Calculations on an O vacancy near the o-HfO2(100)/a-SiO2 interface (4.5 Å into orthorhombic HfO2 from interface 2, site bonded to 3 Hf) with TASK (remark: one site in one model; the same calculation in HSE06 missed its lab check) yield a position of the +2/+1 level above the valence-band top of orthorhombic HfO2 of 3.10 eV, a position of the +1/0 level above the valence-band top of orthorhombic HfO2 of 3.70 eV and a position of the 0/-2 level above the valence-band top of orthorhombic HfO2 of 4.95 eV.